{"compound": "trigonal SrCdZnSb2 (strontium cadmium zinc antimonide)", "space_group": "P3m1, trigonal", "system": "(01-12) surface plane", "method": "r²SCAN", "specific surface energy [J/m2]": 0.43}
{"compound": "orthorhombic Ge1 Sb1 Sc1 Te4", "space_group": "Pnma, orthorhombic", "method": "r²SCAN", "mean atomic volume [Å3/atom]": 32.8}
{"compound": "RbCrN2", "space_group": "Fd-3m", "method": "GGA-PBEsol", "rigidity modulus [GPa]": 37, "Young's modulus E [GPa]": 101}
{"compound": "(01-12)-oriented delafossite AgCoO2 surface", "space_group": "R-3m, rhombohedral", "system": "without spin polarization", "method": "r²SCAN+U", "specific surface energy [J/m2]": 1.26}